Simulation summary

We ran ωB97X-D3(BJ) on the vapor-phase oxidative addition (OA) step Rh(CH2CHCH2)(CO)2 + HF → RhH(CH2CHCH2)F(CO)2 and found that its Hirshfeld charge on the Rh in the first reactant is 0.16 e, its F-H distance (reacting bond in the second reactant) is 0.93 Å, its F-H Mayer bond order (reacting bond in the second reactant) is 0.97 and its Hirshfeld charge on the F in the second reactant is -0.22 e.